First-principles data

Compound	Symmetry	System	Method	Remark	γ_surf [J m⁻²]
(100) Cs₂TlAs₄P₃ surface	Cc	-	r2SCAN+rVV10	-	0.29
(111) ScNiC₂ surface	P4/nmm	NSP calculation	r2SCAN	-	1.36
PaTe5	Cmcm	(021) surface	r2SCAN+rVV10	perhaps lowered by a distortion	0.15
(100) pyrite-type CdSe₂ surface	Pa3̄	-	r2SCAN	-	0.27
(130) CdSc₂O₄ surface	Cmcm	-	r2SCAN	-	1.07
SmHfZr4GeNbO16	P1	(001) surface	r2SCAN	-	0.92
(121) NaAgIn₂Se₄ surface	P2/c	-	r2SCAN+rVV10	-	0.46
(101̄0) TiGe₂ surface	P6₂22	-	r2SCAN	-	1.44
(112̄3) Li₂Te surface	P6₃/mmc	-	r2SCAN+D4	-	0.27
AlCr2Nb3O12	P2/c	(010) surface	r2SCAN	-	1.32
Mo5Ru	P-3m1	(01-14) surface	r2SCAN+rVV10	-	3.26
CdAl3Sb4	I-42m	(110) surface	r2SCAN	-	0.60